With r2SCAN+rVV10//rev-vdW-DF2, we obtain for the elementary step Mo(CO)(NO)* + * → Mo(CO)* + NO* on Mo(111) (remark: this method puts whole depositions too far uphill) a reaction energy E_rxn, non-interacting separate adsorbates of 0.27 eV.
With CCSD(T)//ωB97X-D3(BJ), we obtain for the gas-phase ligand exchange HfI4 + Al(CH3)3 → Hf(CH3)I3 + Al(CH3)2I (remark: not checked against measurements) a molar reaction enthalpy Δ_rH at T = 298 K of 15.4 kJ/mol.
Calculations on an isolated pair of neutral Kr and Sn atoms (lowest electronic state found, spin-unrestricted) with scalar-relativistic r2SCAN yield a ⟨S²⟩ at 0.3 Å of 2.02, a ⟨S²⟩ at 0.35 Å of 2.02, a ⟨S²⟩ at 0.4 Å of 2.00, a ⟨S²⟩ at 0.45 Å of 6.01, a ⟨S²⟩ at 0.5 Å of 6.00 and a ⟨S²⟩ at 0.6 Å of 6.01.
Calculations on a pair made of antisite carbon on the silicon sublattice and hydrogen at an interstitial site in 4H-CSi (space group P63mc, hexagonal) (4H polytype, charge 0, Cs symmetry, local vibrational mode: the 5th highest of 5, mostly of atoms other than the defect's H and C, in a phonon gap) with r2SCAN yield a kinetic energy fraction of the mode localized on a C neighbor at 1.10 Å from the defect H of 0.47, a largest single-atom fractional contribution to the kinetic energy of the mode among 3 nearby silicon atoms of 0.07, a mode kinetic energy fraction on the 2nd-largest contributor of 3 nearby Si atoms of 0.07, a fractional contribution of a nearby silicon atom to the kinetic energy of the mode (3rd highest of 3 such contributions) of 0.06, a fraction of the mode's kinetic energy localized on the defect's H atom of 0.04 and a fraction of the mode's kinetic energy localized on the defect's C atom of 0.03.
Calculations on the reaction O2* → 2 O* on Rh(111) precovered with 1.3 acac per nm² (1.57 nm² cell, acac: acetylacetonate) with harmonic transition-state theory on r2SCAN+rVV10//rev-vdW-DF2 (remark: the same calculation in rev-vdW-DF2 missed its lab check on clean surfaces' barriers; the slab's lower magnetic state isn't used) yield a log10 k_f(200 °C) in s⁻¹ of 11.8, a log10 k_f(300 °C) in s⁻¹ of 12.1, a log10 k_f(400 °C) in s⁻¹ of 12.2 and a log10 of the reverse reaction rate per site in s⁻¹ at unit coverages and 300 °C of -12.3.
Calculations on an In atom (bonded to 6 O; 3.38 Å from the defect) at interstitial H (charge -1; as H on metal; nearest metals Ga at 1.7 Å, In at 1.8 Å, Zn at 2.7 Å, In at 3.2 Å and In at 3.3 Å) in a-In–Ga–Zn–O with cation ratio In:Ga:Zn = 3:1:1 with r2SCAN (remark: not checked against measurements; a learned potential made the glass; usually not the lowest form at this charge; without the cell's charged background, about 0.2 eV higher per unit of positive charge; with the core hole its sign may differ) yield a ΔE_B(In 1s, initial state) with respect to the pristine-film In average of 0.15 eV and an initial-state ΔBE(In 1s) vs. the same atom without the defect of -0.07 eV.
With r2SCAN+rVV10, we obtain for (1,3-cyclohexadiene)(p-cymene)ruthenium adsorbed on methylated amorphous SiO2 with 2.8 × 10¹⁴ Si-CH3/cm² and 1.4 × 10¹⁴ OH/cm² (SiOCH model) (1.45 nm² cell) (remark: one patch of a glass that a learned potential made; the slab may have a lower form) a minimum Ru(molecule)–H(surface) distance of 2.81 Å and a Bader charge of the adsorbate of 0.04 e.
Calculations on water-induced Si–Si bond scission in the Si(SiH3)2(OH)-SiH3 cluster model of silicon in aqueous solution (4 further explicit waters, in pure water, associative path) with r2SCAN-D4/SMD//B3LYP-D4 (remark: this method missed its lab check) yield a relative Gibbs energy of the post-reaction complex (25 °C, separated reactants as zero) of -65.3 kJ/mol.